Calculated properties

Calculations on Ti₄NbN₃ (space group P6₃/mmc) with r²SCAN yield a density ρ of 5.81 g/cm3, a formation energy with respect to competing phases of 66 meV per atom, an atomisation energy per atom of 6.42 eV atom⁻¹ and an electronic density of states at the Fermi level N(E_F) of 0.77 per eV per atom.

With r²SCAN, we obtain for LiAgSc₂S₄ (space group Imma) a density ρ of 3.68 g/cm3, a formation energy with respect to competing phases of 22 meV per atom and an atomisation energy per atom of 4.74 eV atom⁻¹.

Calculations on BeGa₂GeN₄ (space group I-4) with r²SCAN yield a density ρ of 5.61 g/cm3, a formation energy with respect to competing phases of 19 meV per atom and an atomisation energy per atom of 4.75 eV atom⁻¹.

Calculations on NiPtO₃ (space group C2/m) with r2SCAN+U yield a density ρ of 8.67 g/cm3 and a formation energy with respect to competing phases of 85 meV per atom.

Calculations on Li₄Pd₃Pt (space group P-6m2) with r²SCAN yield a density ρ of 8.24 g/cm3, a formation energy with respect to competing phases of 4 meV per atom, an atomisation energy per atom of 3.50 eV atom⁻¹ and an electronic density of states at the Fermi level N(E_F) of 0.29 per eV per atom.

Calculations on La₂YMg₂ (space group I4/mmm) with PBEsol yield a density ρ of 4.70 g/cm3, a formation energy with respect to competing phases of 18 meV per atom and an electronic density of states at the Fermi level N(E_F) of 1.18 per eV per atom.

Calculations on Sc₃AlB (space group Pm-3m) with r²SCAN yield a density ρ of 2.86 g/cm3, a formation energy with respect to competing phases of 161 meV per atom, an atomisation energy per atom of 4.71 eV atom⁻¹ and an electronic density of states at the Fermi level N(E_F) of 0.98 per eV per atom.

With PBEsol, we obtain for Hf3Si2N3 (space group I4/mmm) a density ρ of 10.46 g/cm3, a formation energy with respect to competing phases of 209 meV per atom and an electronic density of states at the Fermi level N(E_F) of 0.15 per eV per atom.

Calculations on BaBi₂O₄ (space group C2/c) with r2SCAN+rVV10 yield a density ρ of 7.08 g/cm3, a formation energy with respect to competing phases of 40 meV per atom and an atomisation energy per atom of 4.51 eV atom⁻¹.

Calculations on CaB₂C₁₄ (space group Pm) with r²SCAN yield a density ρ of 2.18 g/cm3, a formation energy with respect to competing phases of 43 meV per atom and an atomisation energy per atom of 7.21 eV atom⁻¹.

Calculations on CuAl2Si2As5 (space group C2) with r²SCAN yield a density ρ of 4.25 g/cm3, a formation energy with respect to competing phases of 15 meV per atom and an atomisation energy per atom of 3.78 eV atom⁻¹.

Calculations on Sm3Pd4As4 (space group Immm) with r²SCAN yield a density ρ of 9.18 g/cm3, a formation energy with respect to competing phases of 22 meV per atom and an electronic density of states at the Fermi level N(E_F) of 0.28 per eV per atom.